First-principles data

Compound & Space group & System & Functional & Remark & Result \\
\hline
C2 N4 Si1 & Pn-3m & - & HSE & doubtful & harmonic mean of the directional hole effective masses 0.840 m_0 \\
C4H5N3O5 & P-1 & - & rVV10 & doubtful & harmonic mean of the directional hole effective masses 3.528 m_0 \\
LuBiO4 & I41/amd & - & MS-PBEl & - & harmonic mean of the directional hole effective masses 1.265 m_0 \\
H2 O2 U1 & R-3m & - & DFT-LDA & - & harmonic mean of the directional hole effective masses 0.709 m_0 \\
Sr2SiPtO6 & I4/m & - & WC & doubtful & harmonic mean of the directional hole effective masses 1.522 m_0 \\
Li7TaO6 & R3 & +1% biaxial strain in the (10-10) plane & DFT-LDA & doubtful: the differences between the cells may be largely numerical noise or rounding & harmonic mean of the directional hole effective masses 1.203 m_0 \\
Ba3 Nb2 O9 Sr1 & P-3m1 & +2.4% uniaxial strain parallel to [11-20] & GGA-PBEsol & doubtful & harmonic mean of the directional hole effective masses 1.802 m_0 \\
Bi1 Cs4 Li2 P1 & Amm2 & - & WC & doubtful & harmonic mean of the directional hole effective masses 1.368 m_0 \\
C22H12S2 & P2_1 & at 6 GPa & rMS-RPBEl & - & harmonic mean of the directional hole effective masses 1.744 m_0 \\
O2 Te1 Y2 & I4/mmm & -1% equibiaxial strain in (110) & optB88-vdW & - & harmonic mean of the directional hole effective masses 0.439 m_0; total energy per atom referenced to zero strain 2.095 meV atom⁻¹; average in-plane stress (σ_xx + σ_yy)/2 (tensile > 0) -1.767 GPa \\
C10H8N2S2 & P2_1/c & at 4 GPa & rVV10 & - & harmonic mean of the directional hole effective masses 1.157 m_0 \\
Mo1 Te4 W1 & Cmm2 & - & r2SCAN+rVV10 & doubtful & harmonic mean of the directional hole effective masses 1.458 m_0 \\
C6H3F3 & C2/c & at 1 GPa & HSE06+D3 & doubtful & harmonic mean of the directional hole effective masses 3.932 m_0 \\
Hf2 S4 Se6 Sn3 & P3m1 & +1.5% (0001) biaxial strain, out-of-plane dimension fixed & rev-vdW-DF2 & - & harmonic mean of the directional hole effective masses 0.287 m_0; total energy per atom referenced to zero strain 4.581 meV atom⁻¹; average in-plane stress (σ_xx + σ_yy)/2 (tensile > 0) 2.017 GPa \\
Mg2Zn3O5 & Imm2 & -1.5% biaxial strain in the (001) plane & r²SCAN & doubtful & harmonic mean of the directional hole effective masses 0.922 m_0 \\
Cd4 S1 Se2 Te1 & R3m & - & r²SCAN & - & harmonic mean of the directional hole effective masses 0.255 m_0 \\